| Formula | Symmetry | Theory | Result |
|---|---|---|---|
| YMnAl | Imma | r2SCAN+rVV10 | D_calc 4.74 g/cc; energy relative to competing phases -13 meV/atom; E_coh 4.23 eV atom⁻¹; total density of states (TDOS) at E_F 0.79 per eV per atom |
| monoclinic Mg2Hg2Te3Se | C2 | r2SCAN+rVV10 | D_calc 5.87 g/cc; energy relative to competing phases 69 meV/atom; E_coh 2.55 eV atom⁻¹ |
| triclinic Tc3Fe9Co | P1 | DFT-r2SCAN | D_calc 8.82 g/cc; energy relative to competing phases 61 meV/atom; E_coh 5.02 eV atom⁻¹; total density of states (TDOS) at E_F 0.63 per eV per atom |
| tetragonal MnNi15Zn4 | P4/mmm | DFT-r2SCAN | D_calc 9.01 g/cc; energy relative to competing phases 19 meV/atom; E_coh 4.07 eV atom⁻¹; total density of states (TDOS) at E_F 0.65 per eV per atom |
| HoNiSi | Pnma | DFT-r2SCAN | D_calc 8.39 g/cc; energy relative to competing phases -27 meV/atom; total density of states (TDOS) at E_F 0.55 per eV per atom |
| tetragonal FeIn3 | P4_2/mnm | DFT (LDA) | D_calc 8.42 g/cc; energy relative to competing phases 13 meV/atom |
| telluronevskite (Bi3TeSe2) | P-3m1 | DFT-HSE06 | D_calc 7.73 g/cc; energy relative to competing phases 8 meV/atom |
| La35YMo6O72 | P1 | DFT-r2SCAN | D_calc 6.11 g/cc; energy relative to competing phases 10 meV/atom; E_coh 6.77 eV atom⁻¹ |
| double perovskite Nd2MgTiO6 | - | DFT-r2SCAN | D_calc 6.37 g/cc; energy relative to competing phases -25 meV/atom |
| monoclinic LiGa(BO3)(OH)·H2O | Cc | r2SCAN+rVV10 | D_calc 2.43 g/cc; energy relative to competing phases 31 meV/atom; E_coh 4.76 eV atom⁻¹ |
| tetragonal Ca6MnO7(OH) | I4mm | DFT-r2SCAN | D_calc 3.36 g/cc; E_coh 5.40 eV atom⁻¹ |
| monoclinic Ti3Al7 | C2/m | DFT-r2SCAN | D_calc 3.52 g/cc; energy relative to competing phases 13 meV/atom; E_coh 4.37 eV atom⁻¹; total density of states (TDOS) at E_F 0.47 per eV per atom |
| monoclinic Pb2MnReO6 | C2/m | DFT-r2SCAN | D_calc 9.63 g/cc; energy relative to competing phases 45 meV/atom; E_coh 4.94 eV atom⁻¹; total density of states (TDOS) at E_F 0.25 per eV per atom |
| rhombohedral Sc3Ti5N8 | R-3m | r2SCAN+rVV10 | D_calc 5.03 g/cc; energy relative to competing phases 8 meV/atom; E_coh 6.83 eV atom⁻¹; total density of states (TDOS) at E_F 0.35 per eV per atom |
| triclinic La2MgMoO6 | P-1 | r2SCAN+U | D_calc 6.47 g/cc; energy relative to competing phases -6 meV/atom |
| CuAlOSe | P21/c | DFT-r2SCAN | D_calc 4.76 g/cc; energy relative to competing phases 108 meV/atom; E_coh 4.78 eV atom⁻¹ |